{"formula": "CuAu₃Mg₄ (11-20) surface", "sg": "#166", "case": "6.8 Å thick film", "xc": "DFT-r2SCAN", "density of states within about 0.2 eV of the Fermi level [states/eV per atom]": 0.333}
{"formula": "Al₇Mg₂Ca₃", "case": "(100) slab, film thickness ~14 Å, plane indexed on the ordered lattice, Ga replacing the outermost Al atoms", "xc": "SCAN+rVV10", "remark": "doubtful: a label or description may not fit the structure that was computed", "density of states within about 0.2 eV of the Fermi level [states/eV per atom]": 0.418}
{"formula": "Ga₂Zr₂Hf (101) surface", "sg": "#127", "case": "11.5 Å thick film", "xc": "MS-PBEl", "density of states within about 0.2 eV of the Fermi level [states/eV per atom]": 0.996}
{"formula": "PtV₃N (110) surface", "sg": "#12", "case": "10.6 Å thick film", "xc": "r²SCAN+SOC", "density of states within about 0.2 eV of the Fermi level [states/eV per atom]": 0.799}